RPA+rSE@PBEsol//r2SCAN+rVV10 gives acetic acid adsorbed on α-cristobalite SiO2(101) with 4.9 Si-CH3 per nm² (undissociated, 0.61 molecules/nm²) (remark: not checked against measurements) an adsorption energy E_ads (negative = exothermic) of -0.48 eV.